| Formula | System | Theory | Remark | d(N–Si) at the transition state for the bond being cleaved [Å] | Absolute value of the transition-state imaginary frequency, frozen slab [1/cm] | net charge on the adsorbate at the saddle point (Bader partitioning) [e] | E_ZPE(TS) − E_ZPE(IS) [eV] |
|---|---|---|---|---|---|---|---|
| surface reaction SiFN(CH3)2(a) → N(CH3)2(a) + SiF(a) on NiSi(010) terminated by both Ni and Si atoms (cell with b < a < c) | - | rev-vdW-DF2 | - | 2.66 | 140 | -0.48 | -0.05 |
| the reaction SiH3N(CH3)2* → N(CH3)2* + SiH3* on Si-terminated Mo3Si(110) precovered with 17.7 Mo per nm² | 1.35 nm² cell | rev-vdW-DF2 | further bonds break past the saddle | 2.43 | 191 | -0.96 | -0.09 |
| reaction SiH3N(CH3)2* → N(CH3)2* + SiH3* on Si-terminated PtSi(011) (axes b < a < c) precovered with 6.3 Cl per nm² | 1.58 nm² surface supercell | rev-vdW-DF2 | the surface itself rearranges | 2.14 | 202 | -0.22 | 0.04 |
| reaction SiH3N(CH3)2* → N(CH3)2* + SiH3* on Si-terminated CoSi2(111) whose surface already holds 3.6 CO per nm² | 1.12 nm² surface supercell | rev-vdW-DF2 | a lower path may have been missed | 1.99 | 196 | -0.20 | -0.02 |